Computed values

Formula	Symmetry	Theory	Mean longitudinal polar phonon [meV]
HfSnO3	R-3	r2SCAN+rVV10 and r2SCAN	69